DFT results

| Compound | Symmetry | Case | Method | Remark | Substitutional energy [eV] |
|---|---|---|---|---|---|
| SnGe₂Si₂ | P1̄, triclinic | substitutional lead on the tin site, 1 out of 6 | BLYP | doubtful: it includes the strain energy of another functional's geometry | 0.51 |